DFT results

aqueous-phase scission of the tungsten–oxygen bond in WO2(OH)-OWO2OH (a molecular model for WO3) by HBr, 3 further explicit waters, etchant at 1 mol/L, its parts already together, a path on which the metal first binds the new group by ωB97M-V/SMD//B3LYP-D4 (remark: this method missed its lab check; includes the metal's uptake of water; the metal may hold too few waters; forms with a further bridge, which can be much lower, were left out) → E_el(TS1, W-Br formation) − E_el(separated reactants) -88.8 kJ mol⁻¹, electronic energy ΔE of intermediate 1 (bond unbroken, new ligand other than H₂O on the metal centre) with respect to the free reactants -114.5 kJ mol⁻¹, ΔE_elec of transition state TS2 (2-fold H transfer) vs. separated reactants -50.2 kJ mol⁻¹, second-intermediate electronic energy (bond not yet cleaved, incoming non-water group coordinated to the metal, zero at infinitely separated reactants) -95.7 kJ mol⁻¹, electronic energy of the third transition state (W–O bond breaking) with respect to the separated reactants -61.7 kJ mol⁻¹